Computed values

Crystal & experiment & Functional & Smallest separation ΔE$_{min}$ to the next band for near-edge hole states [eV] & Minimum eigenvalue of the hole effective-mass tensor [m0] & Effective hole mass m$_h$* along the direction of largest mass [m0] & Splitting between the spin-up and spin-down valence band maxima [eV] & Vertical energy spacing from the valence band edge to the next band below [eV] \\
\hline
sphalerite-type CdSe & CdSe (P63mc): hole mass = 0.6 m_e (density-of-states) & a calculation of effective masses (r2SCAN on HSE06's structure, without spin-orbit coupling) & 0.00 & 0.78 & 0.78 & 0.00 & 0.00 \\